Compound & Symmetry & Functional & Remark & Magnetic moment [μB/atom] \\
\hline
Pt8CrW3 & Fmmm & r2SCAN & - & 0.00 \\
Pb3Se4 & Pm-3m & r2SCAN+rVV10 & - & 0.00 \\
CrKN2 & R32 & r2SCAN & the magnetic order is undecided & 0.00 \\
Sn8Sr & P-3m1 & r2SCAN+rVV10 & - & 0.00 \\
InAg2SbO6 & P2/m & r2SCAN+rVV10 & - & 0.00 \\
Mn2PrSrO5F & P2_1 & r2SCAN & 4f moments left out & 0.80 \\
Ag2PtHfO5 & P21/m & r2SCAN & - & 0.00 \\
Sc3Co3Ge2As & P-62m & r2SCAN & the magnetic order is undecided & 0.00 \\
MoAlCN & P63mc & r2SCAN & - & 0.00 \\
Zr2ON2 & Immm & r2SCAN & - & 0.00 \\
Bi2O3 & C2/c & r2SCAN & - & 0.00 \\
Sn2MgY3 & P312 & r2SCAN & - & 0.19 \\